{"compound": "C6 Nb1 Ta4 Ti1", "space_group": "No. 156", "method": "GGA-PBEsol", "wavenumber of the lowest-lying optical phonon at the Brillouin zone centre (negative if imaginary) [cm⁻¹]": 82.90, "phonon contribution to the basal-plane electrical resistivity at 300 K [μΩ-cm]": 18.27, "phonon-limited electrical resistivity ρ_c at 300 K [μΩ-cm]": 19.48, "electron-phonon mass enhancement parameter λ": 0.672, "electron mean free path λ (300 K) [nm]": 4.775}
{"compound": "S1 Se4 Sr6 Te1", "space_group": "No. 12", "method": "PET-MAD-S 1.6 (machine-learned potential)", "remark": "without LO-TO splitting", "highest-frequency Γ mode without LO–TO splitting [cm⁻¹]": 209}
{"compound": "Ag1 Cu5 Pt4", "space_group": "No. 47", "method": "HSE", "mean atomic volume [Å³/atom]": 13.9}
{"compound": "Cu2 Ge4 Hf1 Ti1", "space_group": "No. 99", "system": "in the unit cell of TiTaCu₂Ge₄", "method": "r²SCAN", "phonon contribution to the basal-plane electrical resistivity at 300 K [μΩ-cm]": 21.15, "phonon-limited electrical resistivity ρ_c at 300 K [μΩ-cm]": 37.33, "electron-phonon mass enhancement parameter λ": 0.428, "electron mean free path λ (300 K) [nm]": 6.458}